Computed values

PBEsol on HSE06 geometries predicts that vanadium at the Al position in α-aluminum(III) oxide (charge 0, spin 1, about C3 symmetry, nucleus: O with 4 Al at 1.85 to 1.97 Å, 3.89 Å from the atom with the most spin, mean of 3 alike) has an isotropic part of the ¹⁷O hyperfine tensor of -0.64 MHz, an anisotropic part b of the ¹⁷O hyperfine interaction (A∥ = a_iso + 2b) of -0.21 MHz, a nuclear quadrupole coupling constant of ¹⁷O of 2.18 MHz and a ∫(ρ↑ − ρ↓) dV over the atom's Voronoi cell of 0.001 electrons.
r2SCAN+rVV10//rev-vdW-DF2 predicts that Ni(CO) on Al/Ni-terminated NiAl(110) with 4.3 preadsorbed Al(CH3) per nm² (0.94 nm² cell) (remark: the same calculation in rev-vdW-DF2 missed its lab check on clean surfaces) has a reaction energy to form it from solid nickel and gaseous CH4, H2O and H2 of 0.43 eV and a change in adsorption energy relative to the clean surface (positive = weaker binding) of -1.92 eV.
harmonic transition-state theory on RPBE//rev-vdW-DF2 gives TiCl4* + SiI3* → TiCl3* + SiClI3* on Si/Ti-terminated C54-phase TiSi2(131), indexed in the a < b < c setting (remark: the saddle has no imaginary mode on a rigid slab; close to its periodic image, so may depend on the cell's size; a much lower path may exist; a reactant or product has no intact minimum; further bonds break past the saddle) a log10 of the forward rate coefficient in s⁻¹ per surface site at 200 °C, for unit coverages of the reactants of -7.5, a log10 of the forward rate coefficient in s⁻¹ per surface site at 300 °C, for unit coverages of the reactants of -3.9 and a log10 of the forward rate coefficient in s⁻¹ per surface site at 400 °C, for unit coverages of the reactants of -1.4.
DLPNO-CCSD(T)/CBS//B3LYP-D4 plus ωB97M-V/SMD solvation gives H3O⁺ attack on Si(SiH3)2F-SiH3 (a molecular model of silicon) in water with hydrolysis of the Si–Si bond (3 further explicit waters, etchant at 1 mol/L, associative path) (remark: this method missed its lab check; probably too high, as the hydronium must stay beside the bond) a Gibbs free energy of activation ΔG‡ at 25 °C for the greatest climb from the reactants or any previously reached minimum of 184.7 kJ mol⁻¹ and a lg(k/s⁻¹) per bond from Eyring theory at 25 °C and c(etchant) = 1 mol/L of -19.6.
r2SCAN ΔSCF on r2SCAN+rVV10 geometries predicts that a C atom (bonded to H and 2 C, and to Ru of the surface) of intact adsorbed 2,2,6,6-tetramethyl-3,5-heptanedione (enol) on adsorbate-free Ru (0001) facet (coverage 0.63 per nm²) (remark: not checked against measurements) has a core-level C 1s binding-energy shift (relative to C bonded to H and 2 C in gaseous Hthd, after adding the adsorbate-free surface's work function) of -0.48 eV, an initial-state part of the C 1s shift (relative to C bonded to H and 2 C in gaseous Hthd, after adding the adsorbate-free surface's work function) of 2.28 eV and a final-state (screening) part of the C 1s shift (relative to C bonded to H and 2 C in gaseous Hthd, after adding the adsorbate-free surface's work function) of -2.76 eV.
ωB97M-V//ωB97X-D3(BJ) gives the gas-phase reaction CoCp(CO)2 + Si(OCH3)(OSiH3)3 → Co(CH3O)(CO)2 + Si(OSiH3)3(cyclo[CHCHCHCHCH]) (second reactant: a molecular model of a methoxy group; surface modeled: silica) (remark: not checked against measurements; a lower saddle may exist) a relative enthalpy of the triplet transition state for step 1 of 2 at 298 K (separated reactants = 0) of 133.2 kJ mol⁻¹.
LAK predicts that Al-substituted N site in an a-ZrO2 stack with TiN(001) electrodes on both sides and 5.2 more O per square nanometre (1.8 Å from the electrode's outer plane at interface 1, at a site bonded to 5 Ti, 8.6×10¹³ per cm²) (remark: one site in one model; the defect moves or rebonds away from this site; includes another atom's leaving its site; includes a wider rearrangement of the stack; not checked against measurements) has a formation energy at the electrode's Fermi level (against fcc Al and N2 molecules) of -0.11 eV.
HSE06 gives an O vacancy near the interface of HfO2/SiO2 on Si(001) (0.1 Å into the amorphous HfO2 from interface 3, the second interface of SiO2 with HfO2, at a site bonded to 2 Hf + 1 Si) (remark: one site in one model; this method missed its lab check) an a_iso (29Si, atom with the most spin, q = +1) of -1203.1 MHz.
HSE06 ΔSCF on r2SCAN+rVV10 geometries gives a surface Zn atom (bonded to H and 3 O; 0.3 Å above the adsorbate-free surface's top heavy atom) beside reacted GeH4 (split into GeH3 (on O) and H (on Zn)) on clean (10-10) surface of wurtzite ZnO (coverage 0.75 per nm²) (remark: its lab check passed, but had no case like this; its calibration, in a metal, may not carry over; other products may be lower) a Zn 2p3/2 binding energy (referenced to the vacuum level of the adsorbate-free surface, calibrated to one measured line) of 1026.52 eV.
r2SCAN+rVV10 on r2SCAN geometries predicts that the recoil ejection of Si from the surface of bare buckled-dimer Si(100)-p(2×2) + Cl (10.2 nm⁻²) (kick along the outward normal to the Si atom and not to its ligands, which has 1 Si-Si and 3 Si-Cl bonds to the surface or its ligands and lies 1.03 Å below the highest atom, 1.18 nm² cell at 0 K) (remark: the same calculation in r2SCAN missed its lab check on differences between elements' cohesive energies) has an unrelaxed removal energy of neutral Si (all atoms fixed) of 12.95 eV.
r2SCAN+rVV10 gives Mg-substituted h-BN monolayer with an adjacent V_N, Mg on the B sublattice, free-standing (remark: depends on the cell's size; a lower bound, as the guest's own compounds aren't counted; not checked against measurements) an E^f[D^0] at the B-rich limit, with hcp Mg as the Mg reservoir of 5.39 eV and an E^f[D^0] at the N-rich limit, with hcp Mg as the Mg reservoir of 5.39 eV.
r2SCAN gives SiC (P63mc) (6H polytype, in shear on (0001) along [1-100], other stresses relaxed) an initial shear modulus of 176 GPa.
RPBE-D3//r2SCAN+rVV10 predicts that HNMe2 adsorbed on AlN(10-10), with one NH2 on each top Al and one H on each top N (coverage 1.08 per nm², intact) (remark: not checked against measurements) has a ΔE_ads (negative means binding) of -0.50 eV.
DD-PBE0 on HSE06 geometries gives the (Ca_Hf + Zr_Hf) complex in monoclinic hafnium(IV) oxide (charge -1, spin 1/2, about C1 symmetry, nucleus: Hf with 7 O at 2.04 to 2.24 Å, 3.2 Å from the atom with the most spin) (remark: this charge is never the stable one; the isotropic part lacks core polarization) an A_iso(¹⁷⁷Hf) of -5.60 MHz and a ¹⁷⁷Hf dipolar HFC A_dip (A∥ = A_iso + 2A_dip) of -0.22 MHz.
r2SCAN predicts that an ordered alloy with bismuth at a site fraction x = 1/8 on the phosphorus sublattice of indium monophosphide (InP) (No. 216) (neutral In8P7Bi cell of symmetry F-43m) has a mean a-axis lattice parameter in terms of the host cell of 6.011 angstrom.
r2SCAN predicts that aluminum and gadolinium co-doped monoclinic HfO2 (P21/c) on 6.25% and 6.25% of cation sites respectively, with 3.12% of O sites vacant for charge compensation (stress-free, one quasi-random Hf28Al2Gd2O62 cell) (remark: not checked against measurements; the polar phase is strongly distorted) has an energy relative to the polar o-phase (Pca2_1) of -44.4 meV per formula unit.